| formula | space group | method | mean density of states in a window of roughly ±0.2 eV centred on EF [states/eV per atom] |
|---|---|---|---|
| Ga2Al3N4As | Imm2 | rVV10 | 0.109 |